First-principles data

Q: What does BLYP give for CrB-type CaSi (Cmcm) (remark: doubtful)?
A: The Fermi velocity averaged over the Fermi surface is 3.324 10⁵ m/s.

Q: What does DFT-r2SCAN give for L12 Ni3Ge?
A: The Fermi velocity averaged over the Fermi surface is 1.697 10⁵ m/s, the unscreened plasma energy averaged over polarisation directions is 1.906 eV and the (ρλ)_avg over directions is 23.80 10⁻¹⁶ Ω m².

Task: estimate the AM05 result for W3Mo (P4/mmm) (remark: doubtful).
Answer: Fermi velocity averaged over the Fermi surface 6.237 10⁵ m/s

Q: What does rev-vdW-DF2 give for NiAs-type SnCu (P6_3/mmc) (remark: doubtful)?
A: The Fermi velocity averaged over the Fermi surface is 9.142 10⁵ m/s.

Q: What does DFT-PBE give for RuIrCuAg (P4mm) (remark: doubtful)?
A: The Fermi velocity averaged over the Fermi surface is 4.042 10⁵ m/s.

Q: What does DFT (LDA) give for AuCu3-type YIn3 (Pm-3m) (-4.5% biaxial strain in the (001) plane, other dimensions held) (remark: doubtful)?
A: The Fermi velocity averaged over the Fermi surface is 6.783 10⁵ m/s.

Task: estimate the DFT-r2SCAN result for PtCu (P-6m2) (on the lattice of AlCu).
Answer: Fermi velocity averaged over the Fermi surface 6.984 10⁵ m/s, unscreened plasma energy averaged over polarisation directions 6.678 eV, free-carrier plasma energy in the ab plane 7.597 eV, ħω_p,c 4.284 eV, (ρλ)_avg over directions 8.609 10⁻¹⁶ Ω m² and basal-plane ρλ 6.783 10⁻¹⁶ Ω m²

Task: estimate the DFT (LDA) result for strontium monosilicide (Cmcm) (remark: doubtful).
Answer: Fermi velocity averaged over the Fermi surface 3.554 10⁵ m/s

Q: What does DFT-PBEsol give for NiAs-type NiTe (P63/mmc) (remark: doubtful)?
A: The Fermi velocity averaged over the Fermi surface is 4.827 10⁵ m/s.

Task: estimate the DFT-PBE result for AuCu3-type LaPd3 (-1.2% biaxial strain in the (001) plane).
Answer: Fermi velocity averaged over the Fermi surface 7.319 10⁵ m/s

Q: What does DFT (LDA) give for Heusler ZrAu2In (Fm-3m) (remark: doubtful)?
A: The Fermi velocity averaged over the Fermi surface is 7.117 10⁵ m/s.

Q: What does DFT-PBEsol give for NiAl (R-3m) (remark: doubtful)?
A: The Fermi velocity averaged over the Fermi surface is 4.140 10⁵ m/s.